Calculated properties

compound	space group	system	theory	remark	result
Pd2Si (palladium silicide)	No. 189	dissolved Fe, Δμ_i ≤ 0 and vacancy E_f ≥ 0 as the only bounds on the rich limits, no limits from other compounds	optB86b-vdW on r2SCAN geometries	the same calculation in r2SCAN missed its lab check; this route is in doubt	activation energy for Pd-vacancy-mediated diffusion at equilibrium under Pd-rich conditions, referenced to the most stable site 3.79 eV; equilibrium activation energy for diffusion by the Pd vacancy mechanism, relative to its most stable site (Si-rich limit) 1.56 eV
OsSi	Pm-3m	antisite disorder, long-range order parameter 0.75, where 1 is ordered and 0 random, begun with parallel moments	PBEsol	the lattice partly rebuilt itself on relaxing; relaxed without spin	mean absolute local magnetic moment 0.00 Bohr magnetons; maximum absolute atomic magnetic moment 0.00 Bohr magnetons